{"formula": "O vacancy with added N near the interface of Al2O3 on cation-terminated In0.5Ga0.5As(001)", "case": "In0.5Ga0.5As side, 0.1 Å from interface 1, i.e. the upper (001) face of In0.5Ga0.5As with cation termination meeting Al2O3", "xc": "HSE06", "remark": "one site in one model; shallow levels aren't counted; includes a wider rearrangement of the stack", "stable charge with the Fermi level at the VBM of In0.5Ga0.5As [e]": 1, "stable charge with the Fermi level at the CBM of In0.5Ga0.5As [e]": -1}